Computed values

## TiN(100) (clean surface), reaction [C4H9S]* + MoO2Br2 → Br* + [C4H9S]MoO2Br* at a full inhibitor layer of butanethiol (bound by BuSH → C4H9S* + ½ H2; 5.6 per nm²), less one molecule per cell,, 1.78 nm² cell, gas at 10 Pa
transition-state theory on r²SCAN+rVV10 results
remark: not checked against measurements; a higher saddle may lie on the way; from a constrained structure, not a true saddle; its electronic state is in doubt; the reference layer relaxed to a lower form; the top is only an upper limit; the top may be a constrained point on the way into the layer; the top of the way in, as none of the reaction's own was located; with estimated vibrations
Arrhenius activation energy for reaction from the adsorbed state (400 °C): 0.18 eV
log10 of the pre-exponential factor for the reaction from the adsorbed state in s⁻¹ at 400 °C: 11.1
log10(k/s⁻¹) from the adsorbed state at 400 °C: 9.8
log10 of the forward rate per site in s⁻¹ at 400 °C, ignoring the reverse reaction: -0.7